First-principles data

LiCl, (110) film, about 12 Å thick, with Na for the outermost Li by N12-SX → calculated smallest direct gap 4.388 eV
Ruddlesden–Popper NaLaTiO4(100), 3.7 Å film by r²SCAN → calculated smallest direct gap 4.053 eV
AuTlS2 in P4/mbm by HSE → calculated smallest direct gap 1.427 eV, hole mass (harmonic mean over directions) 0.501 m_e
LaY2ScO6 in Cm by HSE → calculated smallest direct gap 5.300 eV
HgTl2SnI4 in C2/m, (010) surface, 7.0 Å film by HSE12s → calculated smallest direct gap 2.093 eV
Pt2AgTe3(0001) in P-3m1, 15.5 Å film by HSE (remark: doubtful) → calculated smallest direct gap 0.446 eV
CdSiP2(110) in I-42d, 14.0 Å film by HISS+SOC → calculated smallest direct gap 2.161 eV; vs observed: bulk CdSiP2 (I-42d): smallest direct gap = 2.71 eV (300 K, reflectance spectra)
YInGaN3 in P2_1 by SCAN+rVV10 → calculated smallest direct gap 2.043 eV